First-principles data

## Ag7P [Fm-3m]
BLYP results
remark: doubtful
DOS near EF (about ±0.2 eV): 0.336 states/eV per atom

## Ga7AlSb8 [R3m]
LDA results
remark: doubtful: it includes the strain energy of another functional's geometry
formation enthalpy: -0.1 eV atom⁻¹

## PdSi [Cmcm]
PBEsol results
calculated band gap Eg: 0.0 eV
experiment: PdSi (B31, Pnma): band gap = 0 eV (a metal, no gap)

## In2GeTe [I-42d]
SG4 results
lowest zone-center optical phonon frequency (negative if imaginary): 34.39 cm^-1

## ScIn2AlN4 [Amm2], at p = 5 GPa
LDA results
calculated smallest valence-to-conduction band gap at the same k-point: 1.546 eV

## Mo2RhPt [Pmmm]
GAM results
DOS near EF (about ±0.2 eV): 0.802 states/eV per atom
Fermi-surface average of vF: 3.752 10⁵ m/s

## Mg2HgZnS4 [P3m1]
HISS results
volume per atom: 22 Å³ per atom

## SrPbWMoO8 [I-4]
PET-OMat-S (machine-learned potential) results
lowest zone-center optical phonon frequency (negative if imaginary): 54.44 cm^-1

## Ta2W4Mo [R-3m], +0.8% uniaxial strain along [0001]
HSE06 results
volume per atom: 16 Å³ per atom

## LaHfNbO6 [P-31c], (0001)-plane biaxial strain: +1%, cell clamped out of plane
r2SCAN results
remark: without LO-TO splitting
highest Γ-point phonon frequency: 706 cm^-1

## 1T-PtS2 [P-3m1]
SevenNet-0+D3(BJ) (machine-learned potential) results
largest normal-mode wavenumber at the simulation cell's Brillouin-zone center: 348.4 cm^-1

## MgCd4S5 [R3m]
mBJ results
directionally averaged hole effective mass (harmonic mean): 0.674 m_e

## Hf2ZnN [R-3m]
r2SCAN results
e-ph resistivity at room temperature (I ∥ ab): 22.57 μΩ-cm
phonon resistivity ρph parallel to c at room temperature: 34.38 μΩ-cm
electron-phonon coupling strength λ: 0.408
electronic MFP λe (T = 300 K): 6.548 nm

## Al2In2BiAsSb2 [Fmm2]
TPSS results
remark: doubtful: the gap is so narrow that the bands may be inverted
me*: 0.02 m_e

## SrNiSeO6 [P312]
PBEsol results
volume per atom: 12 Å³ per atom

## Ni3Co2Cu [P-3m1], on the lattice of Ti3Co2Cu
r2SCAN results
remark: without LO-TO splitting
highest Γ-point phonon frequency: 172 cm^-1

## Ca2MgS3 [P-3m1]
WC results
calculated band gap Eg: 2.4 eV

## Ca4BiTe2Br [I4/mmm], at 0.5 GPa
PBEsol0 results
calculated smallest valence-to-conduction band gap at the same k-point: 2.266 eV

## GdVO4 [P4/nbm]
MGGAC results
calculated band gap Eg: 2.7 eV

## Pd2AuSn2 [P3m1]
SOGGA results
DOS near EF (about ±0.2 eV): 0.369 states/eV per atom

## PbS2 [Pnnm]
PBEsol results
volume per atom: 27 Å³ per atom

## In6AlP7 [R3m]
r2SCAN results
remark: without LO-TO splitting
highest Γ-point phonon frequency: 441 cm^-1

## TiSnPtSe6 [P3m1], +1.2% biaxial strain in the (0001) plane
r2SCAN+D3(BJ) results
length of lattice vector a: 3.749 Å
unit-cell parameter c: 17.37 Å
ρ: 6.562 g/cm³
average nearest-neighbor distance ⟨dNN⟩: 2.601 Å
minimum distance from Sn to its nearest neighbors: 2.689 Å
longest Sn bond length in the first coordination shell: 2.693 Å

## Al3P2As [P-4m2], at p = 4 GPa
PBEsol results
lowest zone-center optical phonon frequency (negative if imaginary): 70.68 cm^-1
orientation-averaged phonon thermal conductivity at room temperature: 31.90 W m⁻¹ K⁻¹
κL perpendicular to c at room temperature: 37.21 W m⁻¹ K⁻¹
κph ∥ c at room temperature: 21.29 W m⁻¹ K⁻¹
mean κ_lat of the monoisotopic crystal at room temperature: 31.90 W m⁻¹ K⁻¹

## CrGe4 [Im-3m]
GAM results
formation enthalpy: 0.3 eV atom⁻¹

## MgTiRuIr [F-43m], -1% isotropic strain within the (111) plane
r2SCAN results
DOS near EF (about ±0.2 eV): 0.643 states/eV per atom
Fermi-surface average of vF: 4.756 10⁵ m/s
strain energy: 3.004 meV atom⁻¹
direction-averaged in-plane stress σip (positive for tension): -3.385 GPa

## Sc3AsS2 [Immm]
HSEsol results
bulk modulus: 108 GPa

## Ba2HfS2Te2 [I4/mmm]
PET-OMat-S (machine-learned potential) results
remark: without LO-TO splitting
highest Γ-point phonon frequency: 291 cm^-1

## CoNiZn2 [P4/mmm]
LDA results
volume per atom: 11 Å³ per atom

## ZrSn3Se8 [P2/m], cell parameters taken from VSn3Se8
HSE06+D3(BJ) results
remark: doubtful: it relaxed to a cell whose proportions differ from the given one's by over 8%
DOS near EF (about ±0.4 eV): 0.089 states/eV per atom

## ScGaAl2N4 [Cmmm], under uniaxial strain of -0.75% in the [100] direction
PET-OMAD-S (machine-learned potential) results
remark: without LO-TO splitting
highest Γ-point phonon frequency: 742 cm^-1

## BaRa3F8 [Pm-3m]
PBEsol results
volume per atom: 21 Å³ per atom